[r2SCAN on r2SCAN+rVV10 geometries] bare Si(100) in the p(2×2) buckled-dimer reconstruction, N atom (bonded to 2 C and Si, and to Si of the surface; one of 2 alike) of intact adsorbed SiH2(NEt2)2, coverage 0.42 per nm² (remark: partly dissociated, with a bond stretched by over 18%; at best metastable, as a reacted form is lower): Bader charge of N (ground state) = -1.53 e, Bader charge of N (with the core hole, counting its charge) = -1.33 e, adsorbate's gain of Bader electrons with the core hole (which overstates the charge transfer) = 0.47
[r2SCAN on r2SCAN+rVV10 geometries] hydroxylated β-Ga₂O₃(010) at a terminal OH coverage of 5.8 nm⁻² and a bridging OH coverage of 5.8 nm⁻², N atom (in C11H25HfN3; bonded to 2 C and Hf) of reacted HfCp(NMe2)3 (turned into C11H25HfN3 (with H2 from the slab, on O)), coverage 0.73 per nm² (remark: other products may be lower): Bader charge of N (ground state) = -1.27 e, Bader charge of N (with the core hole, counting its charge) = -1.19 e, adsorbate's gain of Bader electrons with the core hole (which overstates the charge transfer) = 0.15
[r2SCAN on r2SCAN+rVV10 geometries] bare Cu(111), N atom (bonded to 3 C, and to Cu of the surface) of intact adsorbed (3-dimethylaminopropyl)dimethylindium, coverage 1.14 per nm² (remark: partly dissociated, with a bond stretched by over 18%; at best metastable, as a reacted form is lower): Bader charge of N (ground state) = -1.10 e, Bader charge of N (with the core hole, counting its charge) = -1.12 e, adsorbate's gain of Bader electrons with the core hole (which overstates the charge transfer) = 0.49
[r2SCAN] wurtzite AlN (P63mc), Be on Al's site next to a vacancy of N, charge 0, atom: N with 1 Be at 1.71 Å and 3 Al at 1.88 Å, 1.7 Å from the defect (remark: the vacancy's electrons may be shared out unevenly): Bader charge of N (ground state) = -2.42 e, change in the Bader charge of N (from the perfect crystal) = -0.02 e
[r2SCAN on r2SCAN+rVV10 geometries] β-Si3N4(10-10) with 4.5 NH2 and 4.5 NH per nm², surface N atom (bonded to 2 H, and to O of the adsorbate; donating an H bond to N; 0.3 Å above the adsorbate-free surface's top heavy atom) beside reacted O2 (split into O (on Si) and H2NO (with NH2 from the slab, with no bond to the surface)), coverage 0.76 per nm² (remark: other products may be lower): Bader charge of N (ground state) = -0.34 e
[r2SCAN on r2SCAN+rVV10 geometries] bare Ru(0001), N atom (bonded to 2 C and Zr, and to Ru of the surface; one of 2 alike) of intact adsorbed ZrCp(NMe2)3, coverage 0.99 per nm² (remark: partly dissociated, with a bond stretched by over 18%): Bader charge of N (ground state) = -1.23 e, Bader charge of N (with the core hole, counting its charge) = -1.20 e, adsorbate's gain of Bader electrons with the core hole (which overstates the charge transfer) = 0.70
[r2SCAN] a-SiO₂ between two TaN(001) contacts (4.0 extra O/nm²), added N atom (bonded to 1 Si at 1.69 Å and 1 Ta at 1.78 Å with an angle of 129°; 2.0 Å into the amorphous SiO2 from the electrode's outer plane) at interstitial N (2.0 Å into the amorphous SiO2 from the electrode's outer plane) in a stack (remark: one small model of the interface; atoms move off their sites): Bader charge of N (ground state) = -1.62 e, gain of electrons on the atom with a core hole (in the bands within about 1 eV of the Fermi level) = 0.00
[r2SCAN on r2SCAN+rVV10 geometries] clean wurtzite ZnO(10-10), N atom (in FN; bonded to F, and to O of the surface) of reacted NF3 (split into FN (on O) and 2 × F (on Zn)), coverage 0.75 per nm² (remark: other products may be lower): Bader charge of N (ground state) = 0.89 e
[r2SCAN on r2SCAN+rVV10 geometries] bare W(110) slab, N atom (in C8H24N4Ta; bonded to 2 C and Ta) of the adsorbed product of the step Ta(NMe2)5 → Ta(NMe2)4* + NMe2*, coverage 0.88 per nm² (remark: the product may have lower forms; the hole is probably overscreened in this small cell; a charge-transfer final state, so the main line may lie higher): Bader charge of N (with the core hole, counting its charge) = -1.18 e, adsorbate's gain of Bader electrons with the core hole (which overstates the charge transfer) = 0.89
[r2SCAN on r2SCAN+rVV10 geometries] α-cristobalite SiO₂(101) surface with 4.9 single silanol groups per nm², N atom (in CH6AlN2; bonded to H, N and Al; accepting an H bond from O) of the adsorbed product of the step O-AlMe2* + N2H4 → O-AlMe(NHNH2)* + CH4 (earlier: AlMe3 monomer binds at O-H and loses Me as CH4), coverage 0.61 per nm² (remark: the product may have lower forms): Bader charge of N (ground state) = -1.07 e, Bader charge of N (with the core hole, counting its charge) = -0.97 e, adsorbate's gain of Bader electrons with the core hole (which overstates the charge transfer) = 0.17
[r2SCAN] c-boron nitride, C_N–S_N center, charge 0: Bader charge of N (mean over 6 atoms 3.4 Å from the defect's centre) = -2.19 e, Bader charge of N (one atom 3.8 Å from the defect's centre) = -2.20 e, Bader charge of N (one atom 3.9 Å from the defect's centre) = -2.19 e
[r2SCAN] α-gallium(III) nitride, As_N–Li_Ga center, charge 0 (remark: HSE06 may give another structure): Bader charge of N (mean over 3 atoms 4.0 Å from the defect's centre) = -1.62 e, Bader charge of N (mean over 2 atoms 4.6 Å from the defect's centre) = -1.59 e
[r2SCAN on r2SCAN+rVV10 geometries] bare TiN(100) surface, N atom (bonded to H and 2 C, and to Ti of the surface) of intact adsorbed HNEtMe, coverage 0.86 per nm² (remark: the hole is probably overscreened in this small cell): Bader charge of N (with the core hole, counting its charge) = -1.26 e, adsorbate's gain of Bader electrons with the core hole (which overstates the charge transfer) = 0.54
[r2SCAN on r2SCAN+rVV10 geometries] clean (001) face of TiSi₂ in the C54 structure, N atom (bonded to 2 C and Si; one of 3 alike) of intact adsorbed SiH(NMe2)3, coverage 0.64 per nm² (remark: the thin slab distorts; the surface is metastable, as it has a lower form; the hole is probably overscreened in this small cell): Bader charge of N (with the core hole, counting its charge) = -1.35 e, adsorbate's gain of Bader electrons with the core hole (which overstates the charge transfer) = 0.28
[r2SCAN on r2SCAN+rVV10 geometries] germanium (100) surface (2×1) whose dimers each carry one hydrogen atom and one OH group, with all the groups on the same side of the row, N atom (in C9H17N2Zr; bonded to 2 C and Zr; accepting an H bond from O; one of 2 alike) of the adsorbed product of the step O-H* + ZrCp(NMe2)3 → O-Zr(C5H5)(NMe2)2* + HNMe2, coverage 0.78 per nm² (remark: the product may have lower forms): Bader charge of N (ground state) = -1.28 e, Bader charge of N (with the core hole, counting its charge) = -1.22 e, adsorbate's gain of Bader electrons with the core hole (which overstates the charge transfer) = 0.16, range of the initial-state N 1s shifts over the like atoms (highest less lowest) = 0.11 eV
[r2SCAN on r2SCAN+rVV10 geometries] clean Si₀.₅Ge₀.₅(100)-p(2×2) with buckled dimers, N atom (in C2H6N; bonded to 2 C, and to Si of the surface) of reacted Sn(NMe2)4 (split into C6H18N3Sn (on Ge and Si) and C2H6N (on Si)), coverage 0.82 per nm² (remark: one random arrangement of the alloy; other products may be lower): Bader charge of N (ground state) = -1.55 e, Bader charge of N (with the core hole, counting its charge) = -1.35 e, adsorbate's gain of Bader electrons with the core hole (which overstates the charge transfer) = 0.19